DFT results

## trigonal Hg3BeTe4 (space group P3m1)
PBEsol results
lowest optical phonon at the zone centre (negative if imaginary): 16.48 cm⁻¹

## monoclinic SiBr2Cl (space group C2/m), under 1.5 GPa
BEEF-vdW results
lowest optical phonon at the zone centre (negative if imaginary): 21.13 cm⁻¹